| Crystal | Symmetry | System | Method | Result |
|---|---|---|---|---|
| (11-20) WNbTa<sub>2</sub>C<sub>3</sub> surface | R3m, no. 160 | film 4.6 angstroms in thickness | PBEsol | DOS near E<sub>F</sub> (about ±0.2 eV) 0.498 states/eV per atom |
| TiAu3Zn2 | P4/mmm | (110) surface, 8.6 Å film | WC | net magnetization 0.18 μB per atom |
| RuPtNi3Al5 | P4mm | (110) surface, 6.3 Å film | HSE06 | work function 4.84 eV |
| Ti3Ag2 | I4/mmm | neutral Ti vacancy (next to 8 Ti), 25-atom cell, Ag-rich | r²SCAN+D3(BJ) | E<sub>f</sub> 1.99 eV |